{"compound": "V_O+2H complex in a-InGaZnO4", "system": "mean of the values at the individual sites", "method": "HISS", "remark": "a learned potential made the glass; not checked against measurements", "ΔEr per H, empty vacancy (charge 0) + H2(g) → filled vacancy (charge 0), Fermi level at the conduction-band minimum, negative = exothermic [eV]": 0.07, "ΔEr per H, empty vacancy (charge +2) + H2(g) → filled vacancy (charge 0), Fermi level at the conduction-band minimum, negative = exothermic [eV]": -0.36}
{"compound": "two H trapped at one O vacancy in amorphous In–Ga–Zn–O with an In:Ga:Zn cation ratio of 1:3:2", "system": "mean of the values at the individual sites", "method": "HISS", "remark": "a learned potential made the glass; not checked against measurements", "ΔEr per H, empty vacancy (charge 0) + H2(g) → filled vacancy (charge 0), Fermi level at the conduction-band minimum, negative = exothermic [eV]": 0.18, "ΔEr per H, empty vacancy (charge +2) + H2(g) → filled vacancy (charge 0), Fermi level at the conduction-band minimum, negative = exothermic [eV]": -0.48}
{"compound": "O vacancy occupied by a single H atom in amorphous In-Ga-Zn-O (In:Ga:Zn = 10:1:1)", "system": "mean of the values at the individual sites", "method": "DD-PBE0", "remark": "a learned potential made the glass; not checked against measurements", "ΔEr per H, empty vacancy (charge 0) + H2(g) → filled vacancy (charge +1), Fermi level at the conduction-band minimum, negative = exothermic [eV]": -0.29, "ΔEr per H, empty vacancy (charge +2) + H2(g) → filled vacancy (charge +1), Fermi level at the conduction-band minimum, negative = exothermic [eV]": -0.34}
{"compound": "substitutional H on an O site in amorphous gallium zinc oxide (Ga/Zn = 1/2)", "system": "average of 6 sites, each surrounded by 1 Ga + 3 Zn", "method": "DFT-HSE06", "remark": "a learned potential made the glass; not checked against measurements", "ΔEr per H, empty vacancy (charge 0) + H2(g) → filled vacancy (charge +1), Fermi level at the conduction-band minimum, negative = exothermic [eV]": -0.17, "ΔEr per H, empty vacancy (charge +2) + H2(g) → filled vacancy (charge +1), Fermi level at the conduction-band minimum, negative = exothermic [eV]": -0.99}